Simulation summary

formula, system, method, remark, "highest energy on the proposed pathway, relative to the vapor-phase reactant [eV]"
reaction AlH(CH3)2* → AlH(CH3)* + CH3* on Al-terminated γ-TiAl(110) precovered with 3.7 CH3CH(CH3)O per nm², A = 1.37 nm², optB88-vdW//rev-vdW-DF2, "the same calculation in rev-vdW-DF2 missed its lab check on clean surfaces' barriers; the layer rearranges into a higher form than its reference, and a lower one may exist; the search may have missed a lower arrangement of the layer; the barrier may be far too high, as the top wasn't joined to the reactant; any barrier to entering the layer is left out; no saddle, as the path falls straight to the products; further bonds break past the saddle", -0.62
H abstraction from BH3* forming BH2* and H* on Ir(111) functionalized with 3.1 acac per nm², "1.61 nm² cell, acac: acetylacetonate", optB88-vdW//rev-vdW-DF2, the same calculation in rev-vdW-DF2 missed its lab check on clean surfaces' barriers; the layer has a lower arrangement that the search missed; the search may have missed a lower arrangement of the layer; any barrier to entering the layer is left out; no saddle was found on the path; further bonds break past the saddle; the top lies below the separated reactants or products, -2.06